{"formula": "a-Si0.51La0.36Al0.13O1.255N0.334", "xc": "HSE06", "remark": "a learned potential made the glass", "theoretical energy gap including band tails [eV]": 4.444}
{"formula": "a-ZrO2–HfO2 (54 mol% ZrO2, 46 mol% HfO2)", "xc": "r2SCAN+rVV10", "remark": "a learned potential made the glass", "dielectric constant (electronic part)": 4.49, "zero-frequency dielectric constant": 20.0}
{"formula": "a-In2O3–ZnO–SnO2 (26.6 mol% In2O3, 41.8 mol% ZnO, 31.6 mol% SnO2)", "xc": "r2SCAN+rVV10", "remark": "a learned potential made the glass; this method failed its lab check; its conductivities tend to be low", "Allen-Feldman thermal conductivity at 100 K [W/mK]": 0.457, "Allen-Feldman thermal conductivity at 150 K [W/mK]": 0.598, "Allen-Feldman thermal conductivity at 200 K [W/mK]": 0.694, "Allen-Feldman thermal conductivity at 250 K [W/mK]": 0.759, "Allen-Feldman thermal conductivity at 400 K [W/mK]": 0.857, "Allen-Feldman thermal conductivity at 500 K [W/mK]": 0.886}
{"formula": "a-(In2O3)0.739(SiO2)0.139(MgO)0.122", "xc": "r2SCAN+rVV10", "remark": "a learned potential made the glass", "harmonic c_V at 500 K [kJ/(kg K)]": 0.448, "harmonic c_V at 600 K [kJ/(kg K)]": 0.461}